compound & space group & system & method & result \\
\hline
Ba₂ScInO₅ (barium scandium indium oxide) & Ima2 & - & LDA & volume 15.7 Å³ per atom \\
K2Se2S & Cmc21 & - & r²SCAN+rVV10 & formation energy -0.93 eV per atom \\
Ti₂SnH₃ (titanium tin hydride) & I4/mmm & - & r²SCAN & mean surface energy of the equilibrium shape 0.94 J/m²; flatness of the equilibrium shape 1.6; elongation of the equilibrium shape 1; sphericity of the equilibrium shape 0.86; formation energy of a 5 nm particle -0.361 eV per atom \\
Mg-Hf-Pd compound Mg₃Hf₃Pd₂ & P4/mmm & (001) slab & PET-MAD, on a structure that it relaxed and DFT didn't & adsorption energy of H by a learned potential, which relaxed the structure -0.16 eV; adsorption energy of CO by a learned potential, which relaxed the structure -1.22 eV; adsorption energy of H less that of CO by a learned potential, which relaxed the structure 1.06 eV \\